Simulation summary

AlN in P63mc, (10-10) cleavage through a layer of substitutional Ge on Al sites, wurtzite structure, 1.62 Ge per nm² or 1 per 4 primitive cells of the plane, neutral cell, cut between atomic planes 1.79 Å apart, with Al and N outermost on both sides by r²SCAN+rVV10 on r²SCAN geometries (remark: not checked against measurements) -> change in the work of rigid separation from the pure host value, per germanium atom -2.79 eV, critical stress σc for rigid cleavage, estimated at the r²SCAN peak-stress opening 39.9 GPa, peak traction change Δσ_max/σ_max,0 relative to the pure crystal (estimated at the r²SCAN peak opening) -12.1 %